Calculated properties

triclinic Bi15AlZr8O40 (P1, No. 1)
functional: r2SCANh
volume: 13 Å³/atom

rhombohedral BiAl(BO3)2 (R-3, No. 148)
functional: r²SCAN
theoretical least direct gap: 4.95 eV

orthorhombic CuCd2GaSe4 (Pmn21, No. 31)
functional: r²SCAN
density: 5.57 g/cm³
energy above competing phases: 18 meV/atom
cohesive energy: 3.03 eV/atom

cubic MgMn3O4 (Pm-3m, No. 221), neutral Mn monovacancy (V(Mn)), Mn-rich regime
functional: r2SCAN+U
formation energy: 2.5 eV

Fe5Pd7 (P4/mmm), elements: metals
functional: r²SCAN
energy of the cheapest swap of two unlike atoms: 0.17 eV

triclinic BaDyFe4O7 (P1, No. 1), Ni at an interstitial site (Ni(i))
functional: r2SCAN+U
remark: 4f moments left out
volume that one added Ni atom takes up: 14.5 Å³
change of the cell's net moment with one Ni atom added: -2 μB

Hf7ZrO16 (I-4m2)
functional: HSE06
theoretical band gap with spin-orbit coupling: 6.23 eV

tetragonal Pd4Se(100) (P-421c, No. 114)
functional: r2SCAN+rVV10
work function: 5.0 eV

Li3La2(BO3)3 (P21/c)
functional: r²SCAN
bulk modulus: 102 GPa

normal spinel MgAl2O4(100)
functional: r2SCAN+rVV10
ionization potential: 6.5 eV

orthorhombic Cd3TeSe2 (Fdd2, No. 43)
functional: DD-r2SCANH with spin-orbit coupling
theoretical band gap: 1.6 eV

rhombohedral Zn5Se4S (R3m, No. 160)
functional: r²SCAN
density: 5.07 g/cm³
energy above competing phases: 8 meV/atom
cohesive energy: 2.90 eV/atom